Calculated properties

Compound, Space group, observed, Theory, Formation energy [eV per atom]
ZrVC2, P4/mmm, -, r²SCAN, -0.59
RbLiO, "P4/nmm, No. 129", -, GGA-PBEsol, -1.43
rock-salt AgCl, Fm-3m, "formation enthalpy = -127 kJ/mol (cubic, 298 K)", r²SCAN, -0.62
InGaPAs, "P3m1, No. 156", -, PW91, -0.30
CaSi₂ (calcium disilicide), "I4/mmm, No. 139", CaSi2 (R-3m): formation enthalpy = -151 kJ/mol, GGA-PBEsol, 0.04
Nb₂HfCN₂, "I4/mmm, No. 139", -, LDA, -1.35
rock-salt lithium fluoride, -, formation enthalpy = -144.7 kcal/mol (298 K), GGA-PBE, -2.96
Au₂InSn, "P6̄m2, No. 187", -, LDA, -0.25